{"compound": "LiLa3HfTiO9", "space_group": "P1, No. 1", "system": "(-113) surface plane", "method": "r²SCAN", "surface energy [J/m2]": 1.23}